| crystal | symmetry | system | method | result |
|---|---|---|---|---|
| C$_{3}$H$_{9}$ClSi | No. 11 | +1.8% shear strain between [001] and [010] | LDA | electron effective mass 0.55 m₀ |
| W4S3Se5 | Pm | +1.6% biaxial strain in the (001) plane, other dimensions held | r²SCAN+D3(BJ) | hole effective mass (harmonic mean over directions) 0.701 m₀; elastic strain energy 7.952 meV per atom; mean in-plane stress σ$_{∥}$ (positive = tensile) 4.055 GPa |